We ran r2SCAN+U on barium nickel tantalate in P3̄m1 (evaluated at temperature T = 300 K) and found that its median free path (heat carriers) is 26 nm, its median speed (heat carriers) is 2.7 km/s and its median lifetime (heat carriers) is 10 ps. We ran r2SCAN on kukharenkoite-(La) (Ba₂La(CO₃)₃F) (evaluated at temperature T = 300 K) and found that its median free path (heat carriers) is 15 nm, its median speed (heat carriers) is 2.3 km/s and its median lifetime (heat carriers) is 5.0 ps. We ran r2SCAN+rVV10 on Mg₂Ga₂Se₅ in P3̄m1 (evaluated at temperature T = 300 K) and found that its median free path (heat carriers) is 31 nm, its median speed (heat carriers) is 2.1 km/s and its median lifetime (heat carriers) is 15 ps. When PtRhF6 in P-1 (at 600 K) is calculated with r2SCAN, the median free path (heat carriers) is 12 nm, the median speed (heat carriers) is 2.8 km/s and the median lifetime (heat carriers) is 4.0 ps.